Calculated properties

N occupying the oxygen site in amorphous 5:1:3 In-Ga-Zn oxide, O site, original bond lengths 2.10 Å (Zn) and 2.10, 2.12, 2.33 Å (In) | HSE06 (relaxed in HSE06) (remark: a learned potential made the glass; not checked against measurements, and a related check on crystals missed; one site in one model) | transition level below conduction band (+1/0) 0.97 eV | transition level below conduction band (0/-1) 0.99 eV | transition level above valence band (+1/-1) 1.34 eV | transition level above valence band (+1/0) 1.35 eV | transition level above valence band (0/-1) 1.33 eV
H-passivated Si(100)-2×1 with each dimer atom bonded to one H, reaction Si-H* + SiMe3(NMe2) → Si-SiMe3* + HNMe2 (SiMe3(NMe2) = (dimethylamino)trimethylsilane), supercell area of 1.18 nm² | r2SCAN+rVV10 | length of the new Si-Si bond in the product 2.37 Å
InGaZnO4 quenched into the amorphous state at 270 K ps⁻¹, O atom (bonded to 2 In, 1 Ga and 1 Zn; to 2 In and 1 Ga without the defect; 3.47 Å from the defect) at interstitial H (charge -1; as a hydroxyl; nearest metals Zn at 2.4 Å, Ga at 2.4 Å, Ga at 2.8 Å, Ga at 3.4 Å and Ga at 3.6 Å) | LAK on r2SCAN geometries (remark: such values missed their lab check; a learned potential made the glass; metals trap two of the electrons, and in HSE06 such forms are almost never as stable as charge +1; includes a lasting rearrangement of the glass) | quadrupole coupling C_Q of ¹⁷O 3.93 MHz
reaction 2 TaCl5(g) + 6 [Al(CH3)2Cl]2(g) → Ta2Al(s) + 11 Al(CH3)Cl2(g) + 13 CH3(g) | optB88-vdW//rev-vdW-DF2 (remark: this method missed its lab check, putting depositions too far uphill) | electronic reaction energy 28.52 eV | reaction free energy with each gas at 1 bar (200 °C) 15.09 eV | reaction free energy with each gas at 1 bar (300 °C) 12.63 eV | reaction free energy with each gas at 1 bar (400 °C) 10.20 eV
sp²-bonded a-BN, reaction B-N + NH3 → B-NH2 + H-N of one molecule with one B-N bond, single typical site: bond length 1.5 Å, B under attack with 3 N neighbors, departing N with 3 B neighbors and angles to the bond of 114° and 115° | r2SCAN on r2SCAN+rVV10 geometries (remark: barely checked against measurements; the glass is a bond-switching model; probably about 0.2 eV too low, to judge by coupled cluster on molecules; the highest of 2 saddles) | transition-state energy (relative to the free gas and the empty glass) 2.23 eV
CoSi2 (Fm-3m), free-standing 1.2 nm diameter [100] nanowire, 48 atoms per repeat, as Co16Si32 | PBEsol on rescaled r2SCAN geometries (remark: this method missed its lab check on elements' work functions) | work function 4.61 eV
one W atom on free-standing monolayer 1T-SnS2 with two S vacancies, one in each face and as close as they can be, where it lands, in a periodic sheet of 46 atoms | HSE06+rVV10 on r2SCAN+rVV10 geometries | highest filled level relative to the vacuum (on the atom's side) -6.16 eV | lowest empty level relative to the vacuum (on the atom's side) -4.93 eV
TiCl4 adsorbed on bare 4H-SiC(11-20), coverage 0.93 per nm², intact | RPA@PBEsol//r2SCAN+rVV10 (remark: not checked against measurements) | adsorption energy (negative if bound) -2.88 eV
amorphous Si3N4 film surface with NH2 and NH site densities of 4.3 and 4.3 nm⁻², respectively, reaction [C2H4S2]H* + MoCl5 → [C2H4S2]MoCl4* + HCl at a full inhibitor layer of 1,2-ethanedithiol (bound by ethanedithiol + NH2* → C2H5S2* + NH3; 3.4 per nm²), supercell area of 1.16 nm² | optB88-vdW//r2SCAN+rVV10 (remark: not checked against measurements; its edge-sharing tetrahedra may be unusually reactive; one patch of a glass that a learned potential made; the reference layer relaxed to a lower form; the slab has a lower form) | transition-state energy (relative to the separated reactants) -0.42 eV | activation barrier (from the adsorbed state) 0.76 eV | reaction energy (from the separated reactants to the adsorbed products) -1.12 eV | reaction energy (from the separated reactants to the separated products) -0.65 eV
gas-phase DEA channel MnI(CO) + e⁻ → MnI⁻ + CO | ωB97M-V//ωB97X-D3(BJ) (remark: not checked against measurements) | thermochemical threshold energy at 0 K -1.09 eV
amorphous WO3 with 4.1 OH per nm² (a model of tungsten's native oxide), reaction [C4H12NSi]H* + MoCl5 → [C4H12NSi]MoCl4* + HCl at a full inhibitor layer of bis(dimethylamino)dimethylsilane (bound by SiMe2(NMe2)2 + 2 H* → SiC4H13N* + C2H7N; 2.0 per nm²), 1.46 nm² cell | optB88-vdW//r2SCAN+rVV10 (remark: not checked against measurements; one patch of a glass that a learned potential made; other bonds change too; the reference layer relaxed to a lower form) | transition-state energy (relative to the separated reactants) -0.40 eV | activation barrier (from the adsorbed state) 0.44 eV
the reaction Co(EtCp)* + O* → Co(cyclo[C(CHCH3)CHCHCHCH])* + OH* on Co(0001) | harmonic transition-state theory on r2SCAN+rVV10//rev-vdW-DF2 (remark: the same calculation in rev-vdW-DF2 missed its lab check on barriers) | log10 of the forward rate constant in s⁻¹ (200 °C, per site at unit coverages) 6.0 | log10 of the forward rate constant in s⁻¹ (300 °C, per site at unit coverages) 7.2 | log10 of the forward rate constant in s⁻¹ (400 °C, per site at unit coverages) 8.1 | log10 of the backward rate constant in s⁻¹ (300 °C, per site at unit coverages) 8.4
CoSi (301) (P213, No. 198), outer planes as cut: Si/Si/Co/Co at depths of 0.0/0.1/0.4/0.6 Å | r2SCAN+rVV10//rev-vdW-DF2 (remark: not checked against measurements) | surface energy 2.70 J/m²
conversion of CH3C(O)OOH and Ge(OH)(GeH3)(SiH3)2 to CH3COOH and Ge(OH)(SiH3)2(OGeH3) in an aqueous medium, 1 mol dm⁻³ in pure water, undissociated forms, no explicit solvent | ωB97M-V/C-PCM//B3LYP-D4 (remark: checked against only a few measurements) | Gibbs energy of reaction at 25 °C -359.2 kJ/mol
Ta2Si (I4/mcm, No. 140), at the r2SCAN equilibrium geometry | LAK + Boltzmann transport with a constant relaxation time (remark: the same calculation in r2SCAN missed its lab check on Hall coefficients for a constant mean free path) | ordinary weak-field Hall coefficient at 295 K (negative if electron-like) (field along a) -2.39 ×10⁻¹⁰ m³/C | ordinary weak-field Hall coefficient at 295 K (negative if electron-like) (field along c) -7.01 ×10⁻¹⁰ m³/C | ordinary weak-field Hall coefficient at 295 K (negative if electron-like) (averaged over directions) -3.93 ×10⁻¹⁰ m³/C
amorphous ternary oxide containing indium and zinc in a mole ratio of 1 to 3, Zn atom (bonded to 4 O; 2.38 Å from the defect) at interstitial H (charge +1; as a hydroxyl; nearest metals Zn at 2.4 Å, Zn at 2.5 Å, Zn at 2.6 Å, In at 2.7 Å and Zn at 2.8 Å) | LAK on r2SCAN geometries (remark: such values missed their lab check; a learned potential made the glass; includes a lasting rearrangement of the glass) | quadrupole coupling C_Q of ⁶⁷Zn 17.1 MHz
single substitutional Ta impurity in the surface plane of Al(111) | BEEF-vdW on rescaled rev-vdW-DF2 geometries (remark: the same calculation in rev-vdW-DF2 missed its lab check on pure metals) | substitution energy (Ta taken from solid Ta, Al returned to solid Al) -0.03 eV | segregation energy (from the like site 4.7 Å deep, negative if this site is favored) 0.84 eV
V_Si on the Sc/Si-terminated (001) surface of CrB-type ScSi, bulk-terminated surface | r2SCAN + transition-state theory with r2SCAN vibrations (remark: this method missed its lab check on pure metals' adatoms; may include the magnetism of the slab's underside; uses lower magnetic states in which it wasn't relaxed) | log10 of the defect's own diffusion coefficient in cm²/s at 300 °C (across [100]) -19.9 | log10 of the surface mass-transport diffusivity δD in cm³/s at 100 °C (across [100], stoichiometric crystal) -48.8 | log10 of the surface mass-transport diffusivity δD in cm³/s at 300 °C (across [100], stoichiometric crystal) -35.0 | log10 of the surface mass-transport diffusivity δD in cm³/s at 400 °C (across [100], stoichiometric crystal) -31.2
InP (F-43m, No. 216), Zr substituting for In at the (111) coherent twin boundary, rotation twin, q = +1 | HSE06 on r2SCAN geometries (VASP) (remark: not checked against measurements; uncertain by about 0.005 eV from the potential step across the fault) | segregation energy (on the site nearest the fault plane, negative if bound, from the side of the polar fault on which the guest's energy is lower) -0.041 eV
regular O atom near the a-SiO2/a-InGaZnO4 interface, 2.2 Å into the amorphous InGaZnO4 from interface 2, total charge +1, reaction: O-H → H on another O, sought towards the channel's middle | r2SCAN + harmonic transition-state theory (remark: one path at one site in one model; the products have a lower arrangement; only H's modes are counted; no tunnelling; not checked against measurements) | kinetic isotope effect on the reverse rate, hydrogen over deuterium (at 125 °C) 3.7 | kinetic isotope effect on the reverse rate, hydrogen over deuterium (at 400 °C) 2.4
a shorted capacitor of polar (Pca21) Hf0.5Zr0.5O2 (001) between RuAl(110) electrodes, 8 cation planes thick, ordered alloy, CsCl-type RuAl strained to fit the film, abrupt single-domain model, polarization counted from cubic fluorite, polarized from bottom to top, with one O vacancy in the outermost layer at the bottom interface, one per 79 Å², neutral cell | r2SCAN+rVV10 (remark: not checked against measurements) | distance from the emptied site to the nearest Zr (after relaxation) 2.23 Å | distance from the emptied site to the nearest Ru (after relaxation) 2.17 Å | distance from the emptied site to the nearest O (after relaxation) 2.22 Å | distance from the emptied site to the nearest Hf (after relaxation) 2.32 Å | distance from the emptied site to the nearest Al (after relaxation) 1.88 Å
pyridine adsorbed on hydroxylated monoclinic HfO2(-111), with 2.3 terminal OH and 2.3 bridging OH per nm², molecularly adsorbed at 0.76 per nm² | RPBE-D3//r2SCAN+rVV10 (remark: not checked against measurements) | adsorption energy (negative if bound) -1.24 eV
amorphous ternary oxide containing indium and zinc in a mole ratio of 2 to 1, In atom (bonded to 5 O at 2.10 to 2.28 Å), quenched, defect-free, sample ID 1 | DFT (r2SCAN) (remark: such values missed their lab check, which had only other elements; a learned potential made the glass) | quadrupole coupling C_Q of ¹¹⁵In 289 MHz | field-gradient asymmetry η 0.23
In-P bond breaking by acid hydrolysis (H3O⁺, aqueous) in the InCl2(H2O)-PH2 cluster model of InP, hydrolytic pathway, 1 M etchant, 3 added explicit waters | ωB97M-V/SMD//B3LYP-D4 (remark: this method missed its lab check; includes the metal's uptake of water; the metal may hold too few waters) | Gibbs energy of the reactant complex relative to the separated reactants (25 °C) 26.2 kJ/mol | Gibbs energy of the first transition state relative to the separated reactants (H transfer, 25 °C) 78.7 kJ/mol | Gibbs energy of the intermediate relative to the separated reactants (with the bond whole and no new group other than water on the metal, 25 °C) 2.4 kJ/mol | Gibbs energy of the second transition state relative to the separated reactants (In-P breaks, 25 °C) 15.4 kJ/mol | Gibbs energy of the product complex relative to the separated reactants (25 °C) 3.9 kJ/mol
a single Co adatom on Ru(0001) under 3% of biaxial tension | transition-state theory on r2SCAN+rVV10 (remark: not checked against measurements; the program warned about an electronic state) | rate per path of hopping in the easiest direction (25 °C) 1.4e+08 s⁻¹ | rate per path of hopping in the easiest direction (100 °C) 1.1e+09 s⁻¹ | rate per path of hopping in the easiest direction (250 °C) 1.1e+10 s⁻¹ | rate per path of hopping in the easiest direction (400 °C) 3.8e+10 s⁻¹
amorphous SiO2 with 4.1 OH per nm², reaction EtOH → OEt* + H* (by O-H scission, opening one of the surface's Si-O bonds; EtOH = ethanol), 1.45 nm² cell, gas at 10 Pa | transition-state theory on rev-vdW-DF2//r2SCAN+rVV10 (remark: this method missed its lab check on sticking probabilities; a lower path may exist; one patch of a glass that a learned potential made; the slab has a lower form; with estimated vibrations) | log10 of the rate constant of the reaction from the adsorbed state in s⁻¹ (250 °C) 0.5
clean W(100) surface, one impact of a neutral 15 eV He atom, incident along the normal, on a line that passes 1.36 Å from W at the top and 1.23 Å from W 1.5 Å below the top, slab at 0 K, at the moment of the greatest force on the projectile | r2SCAN molecular dynamics (remark: one trajectory, not a mean) | force on the projectile 34.1 eV/Å | distance from the projectile to the nearest W atom 1.22 Å | depth of the projectile (below the host's highest atom, negative above it) 0.75 Å | kinetic energy of the projectile 3.45 eV
amorphous Ta2O5 with 4.7 OH per nm², carrying the product of O-H* + Ru(dmbd)(CO)3 → O-Ru(CO)3(dmbd·H)*, reaction Ru(CO)3(dmbd·H)* + H2 → RuH(CO)3(dmbd·H)* + H* (with that H on an atom that held the fragment), supercell area of 1.27 nm² | r2SCAN+rVV10 (remark: a product has no bond to the surface, and might desorb; one patch of a glass that a learned potential made; other bonds change too; the precursor's own reaction is doubtful; the slab has a lower form) | length of the new H-O bond in the product 0.98 Å | length of the new Ru-H bond in the product 1.65 Å
aluminum-doped HfO2 in the polar Pca2_1 phase, Al on 6.25% of cation sites with compensating V_O on 1.56% of O sites, zero stress, single Hf30Al2O63 SQS, single domain, axis 1 ∥ long axis, axis 3 ∥ P (fluorite reference) | hybrid DFT (HSE06) (remark: not checked against measurements) | elastic constant C44 80 GPa | elastic constant C55 59 GPa | elastic constant C66 103 GPa
the gas-phase dissociative ionization e⁻ + SiCl3(acac) → SiCl2(acac) + Cl⁺ + 2 e⁻, acac: acetylacetonato | B2GP-PLYP-D3(BJ)//ωB97X-D3(BJ) (remark: not checked against measurements) | thermochemical threshold energy at 0 K 15.77 eV
hydrogen-terminated Si0.5Ge0.5 (100)-(2×1) with singly capped dimer atoms, modified by adding 4.9 × 10¹⁴ cm⁻² of HF, recoil ejection of F from the surface, outermost F atom with 1 F-Si bond to the surface, recoil along the outward surface normal, 1.22 nm² cell, 0 K | HSE06 on r2SCAN geometries (remark: not checked against measurements) | frozen-atom removal energy (to take neutral F far away with every atom frozen) 6.61 eV
H interstitial near the amorphous HfO2/amorphous InGaZn4O7 interface, 3.4 Å inside a-InGaZn4O7 from interface 1, coordinated by 1 O (q = +1) or 2 Zn (q = -1) | TASK (remark: one site in one model; a charge may be bound only by the small cell; the same calculation in HSE06 missed its lab check) | effective correlation energy U (charge 0) -4.17 eV